First-principles data

NaPb2BiO6 (R3); r²SCAN; net moment: 0.00 μB per atom
Ba2Si5N8 (Pmn21), (100) surface; r²SCAN; ionization potential: 5.03 eV